[PBEsol] Sc2TiMnSi2(001) slab (P-4m2), 14.1 Å film: mean NN distance = 2.595 angstrom, z_max − z_min of the slab's atomic positions = 11.72 angstrom, minimum atomic pair distance r_min = 2.528 angstrom
[HSE06] ordered Sc0.5Ga0.5N(010) slab (Cm), 6.7 Å film: mean NN distance = 1.919 angstrom, z_max − z_min of the slab's atomic positions = 5.235 angstrom, minimum atomic pair distance r_min = 1.817 angstrom
[r2SCAN] NbNiSi(100) slab (P4/nmm), 7.1 Å film: mean NN distance = 2.389 angstrom, z_max − z_min of the slab's atomic positions = 5.617 angstrom, minimum atomic pair distance r_min = 2.269 angstrom
[r2SCAN] BaGa (P63/mmc), (11-20) surface, 11.2 Å film: mean NN distance = 2.963 angstrom, z_max − z_min of the slab's atomic positions = 8.628 angstrom, minimum atomic pair distance r_min = 2.559 angstrom
[r2SCAN] Ru3RhAl4(100) slab (I4/mmm), 10.5 Å film: mean NN distance = 2.559 angstrom, z_max − z_min of the slab's atomic positions = 8.370 angstrom, minimum atomic pair distance r_min = 2.548 angstrom
[PBEsol] FePt2Zn(110) slab (P4/mmm), 9.8 Å film: mean NN distance = 2.591 angstrom, z_max − z_min of the slab's atomic positions = 8.212 angstrom, minimum atomic pair distance r_min = 2.544 angstrom
[PBEsol] BaMoFeP2 (I-4m2), (100) surface, 7.7 Å film: mean NN distance = 2.495 angstrom, z_max − z_min of the slab's atomic positions = 5.807 angstrom, minimum atomic pair distance r_min = 2.224 angstrom
[r2SCAN] CuAl2Se4(101) slab (I-42m), 14.3 Å film: mean NN distance = 2.358 angstrom, z_max − z_min of the slab's atomic positions = 13.74 angstrom, minimum atomic pair distance r_min = 2.279 angstrom
[PBEsol] Y2CF2, slab cut parallel to the (11-20) plane, about 7 Å thick (on the ordered crystal's own axes), with Bi for the outermost Y: mean NN distance = 2.145 angstrom, out-of-plane distance between the outermost atoms = 7.616 angstrom, substituent–host nearest-neighbor distance in the film = 2.144 angstrom
[PBEsol] Co4Ni3(110) slab (Immm), 6.0 Å film: mean NN distance = 2.403 angstrom, z_max − z_min of the slab's atomic positions = 3.940 angstrom, minimum atomic pair distance r_min = 2.393 angstrom
[HSE06] K2SnBr4(100) slab (C2/m), 12.4 Å film: mean NN distance = 3.039 angstrom, z_max − z_min of the slab's atomic positions = 10.69 angstrom, minimum atomic pair distance r_min = 2.661 angstrom